DFT results

cubic BeDyFe12 (space group Fm-3c, No. 226)
functional: GGA-PBE
lattice parameter a: 11.30 Å

orthorhombic KScZr2O6 (space group Amm2, No. 38)
functional: GGA-PBEsol
electron effective mass: 1.47 mₑ

monoclinic ordered Zr0.5Ti0.5O2 (space group P2/c, No. 13)
functional: GGA-PBE
remark: doubtful
orientationally averaged effective hole mass (harmonic average): 1.744 mₑ

orthorhombic Fe4Co3Ni (space group Pmm2, No. 25), biaxial ε∥ = -1%, (010) plane
functional: SevenNet-l3i5 (machine-learned potential)
volume per atom: 11 Å³ per atom

tetragonal CsCaClI2 (space group P4/mmm, No. 123)
functional: MACE-MPA-0 (machine-learned potential)
remark: without LO-TO splitting
highest Γ-point phonon frequency: 230 cm⁻¹

cubic SRO (space group Pm-3m, No. 221)
functional: r²SCAN
formation enthalpy: -2.1 eV atom⁻¹

ordered Sn3Mg0.5Zn0.5O4, nanosheet, under an in-plane biaxial strain of +4%
functional: HSE
computed direct band gap: 3.472 eV

trigonal In3B5N8 (space group P3m1, No. 156)
functional: r²SCAN+D3(BJ)
crystal density: 4.668 g/cm3
average nearest-neighbor distance: 1.798 Å
lattice parameter a: 2.642 Å
c-axis length: 30.04 Å
average first-shell bond length around the In site: 2.268 Å